DFT results

MgZn2TeO6 (space group C2/c, No. 15) | r²SCAN shifted to the HSE06 gap | long-wavelength limit of the optical refractive index n_∞ 1.86 | high-frequency dielectric constant 3.45 | optical constant n at 589 nm 1.89 | double refraction at long wavelengths 0.020 | 589 nm birefringence 0.017 | Abbe's number 33
C8H16FeN4Na2O4S2 (space group P21/c, No. 14) | r²SCAN+rVV10 shifted to the HSE06 gap | long-wavelength limit of the optical refractive index n_∞ 1.67 | high-frequency dielectric constant 2.80 | optical constant n at 589 nm 1.69 | double refraction at long wavelengths 0.067 | 589 nm birefringence 0.070 | Abbe's number 46